Simulation summary

formula	space group	case	theory	remark	result
GaNi2Ge2	Pmmn	(100) slab, 8.0 Å slab	DFT (r2SCAN)	-	work function 4.69 eV
Al2CuNi2	P3m1	(11-20) slab, 5.9 Å slab	DFT-PBEsol	-	surface energy 1.78 J/m²
Zn2CaRb2S4	C2/m	(010) slab, 7.9 Å slab	DFT-PBEsol	-	electron affinity 2.63 eV
Pt3VS2Se6	Pm	free-standing 2D crystal, 2L	DFT (LDA)	-	net magnetic moment 0.07 μB per atom
Hf2PSe2	R-3m	-	HSE06+D3(BJ)	-	density of states within about 0.2 eV of the Fermi level 0.234 states/eV per atom
InNbTa	I4mm	(100) slab, 8.7 Å slab	N12	-	work function 3.47 eV
BiIn2Mg	P4/mmm	neutral C interstitial (C_i), 32-atom host supercell, chemical potentials taken from the elemental phases	DFT-PBEsol	doubtful	formation energy 3.47 eV
SbS	P-3m1	neutral Sb antisite on the S site (SbS) (site 3 of 3), supercell size: 36 atoms, chemical potential limit: Sb-rich	PET-OMat-S+D3(BJ) (machine-learned potential)	-	formation energy 0.91 eV
Zn7S5Te2	P1	As substituting for S (site 3 of 5), 1 in 10	DFT (r2SCAN)	-	lattice constant a 3.883 Å; lattice constant b 8.966 Å; lattice constant c 9.813 Å; mean distance from the doped site to its 4 nearest neighbours 2.367 Å; change in volume per atom 0.712 %
LaSb	P4/mmm	(110) surface, 11.7 Å film	DFT-PBEsol	-	surface energy 0.75 J/m²
Mo3TaSe6Te2	Cm	neutral vacant Se site (VSe) (site 3 of 6), 24-atom host supercell, chemical potentials taken from the elemental phases	rVV10	-	formation energy 2.62 eV
RhLa2Ge	Amm2	neutral Rh interstitial (Rh_i), 24-atom simulation cell	DFT (r2SCAN)	-	largest shift of a host atom 0.394 Å
stannite ZnCu2SiTe4	I-42m	Ti substituting for Zn (TiZn), 1 in every 5 substituted	DFT-PBEsol	doubtful	substitution energy 0.58 eV
SnHf2S5Te	P3m1	-	HSE06+D3(BJ)	-	density of states within about 0.4 eV of the Fermi level 0.094 states/eV per atom
AlPdRhZr	I-4m2	(100) slab, 6.2 Å slab	DFT-PBEsol	-	work function 4.02 eV
Co2Hf5Sb	Fmmm	neutral vacant Sb site (VSb), 32-atom simulation cell	DFT (r2SCAN)	-	mean outward shift of the defect site's first shell of neighbours 0.011 Å; largest shift of a host atom 0.086 Å
Ir2MnHf3	P4/mmm	(110) slab, 6.9 Å slab	DFT (r2SCAN)	-	work function 4.16 eV
AlPt4Sc2Si	Amm2	(010) slab, 5.3 Å slab	hybrid DFT (HSE06)	-	work function 4.07 eV
Ga3Al4P6As	R3m	-	hybrid DFT (HSE06)	-	theoretical widest gap near the Fermi level 1.826 eV; theoretical gap between filled and empty levels 1.826 eV
Al7GaSb8	P3m1	In substituting for Al (InAl) (site 3 of 7), 1 in every 21 substituted	hybrid DFT (HSE06)	-	theoretical widest gap near the Fermi level 1.154 eV; theoretical gap between filled and empty levels 1.154 eV
Cu7Au	Fm-3m	neutral vacant Au site (VAu), 32-atom simulation cell	DFT-PBEsol	-	density of states within about 0.4 eV of the Fermi level 0.316 states/eV per atom
Ni5Co	P2/m	-	DFT (r2SCAN)	-	net magnetic moment 0.92 μB per atom
AgRbF2	R-3m	(10-10) slab, 3.5 Å slab	HSE03	-	ionization potential 5.61 eV
BaO	P42/mnm	Y substituting for Ba, 1 in 16	r2SCAN+D3(BJ)	doubtful: it includes the strain energy of another functional's geometry	substitution energy -1.54 eV